Formula	Symmetry	Case	Functional	Remark	Result
Ag2 Co3 Sn1	C2/m	-	r2SCAN meta-GGA	-	formation energy 0.26 eV/atom
Cd1 Sn4 Te5	I4	-	HSE06 hybrid DFT	-	calculated band gap 0.00 eV
Hf1 N4 Nb2 V1	P3m1	-	PET-OMat-S (machine-learned potential)	-	formation energy -1.19 eV/atom
Cu2 Ni1 Si1	I4/mmm	-	HSE06 hybrid DFT	-	formation energy -0.17 eV/atom
C1 N1 Ti1 V1	R3m	at 5 GPa	HSE06 hybrid DFT	-	density of states within about 0.2 eV of the Fermi level 0.292 states/eV per atom; mean Fermi velocity 5.817 10⁵ m/s
Si3 Ti2 V1	Amm2	-	DFT (PBEsol)	without LO-TO splitting	highest zone-center phonon frequency 411 cm-1
Hf2 N3 W1	Immm	-	HSE06 hybrid DFT	-	calculated band gap 0.00 eV
Hf1 Ir4 Ti3 Y2	C222	uniaxial strain ∥ [100]: +1.6%, transverse dimensions constant	PET-OMAD-S (machine-learned potential)	without LO-TO splitting	highest zone-center phonon frequency 312 cm-1